Calculated properties

O-site F dopant in a-InGaZnO$_4$, O site with Ga–O = 1.89 Å, Zn–O = 2.07, 2.15 Å and In–O = 2.13 Å before defect formation; r2SCAN (remark: a learned potential made the glass; not checked against measurements; one site in one model; in a larger cell the conduction band may take its electrons; includes a lasting rearrangement of the glass); (1+/1-) thermodynamic transition level below the conduction band edge -0.79 eV
an O vacancy in amorphous In-Ga-Zn oxide (In:Ga:Zn = 3:1:2), mean over samples; r2SCAN (remark: a learned potential made the glass; not checked against measurements; the RPA puts such levels lower in energy; some of its traps are shallow in r2SCAN, and may ionise in a larger cell); energy of the conduction band minimum relative to the (+2/0) transition level, between each charge state's most favourable site -0.57 eV